Simulation summary

LiO3P in Cc, #9 by r2SCAN+rVV10 -> signed distance to the hull of all other phases (positive above) 27 meV/atom
Cl6GeMgRb2 in Pmc21, #26 by r2SCAN+rVV10 -> signed distance to the hull of all other phases (positive above) 26 meV/atom